{"formula": "OH-terminated amorphous SiO2 (4.1 OH nm⁻²)", "case": "band of the Si-O stretch of OH bonded to Si (mixed with the Si-O stretch of O bonded to Hf and Si; one mode per cell) at the reacting site before the step (O)2Hf(NEtMe)2* + H2O → (O)2Hf(NEtMe)(OH)* + HNEtMe (earlier: Hf(NEtMe)4 binds at O-H and loses NEtMe as HNEtMe, then the grafted group loses NEtMe as HNEtMe to another O-H), in-plane cell area of 1.5 nm²", "xc": "GGA-PBEsol", "remark": "not checked against measurements; one small patch, and a learned potential made the glass", "IR intensity per cell with the field normal to the surface [km/mol]": 2.0}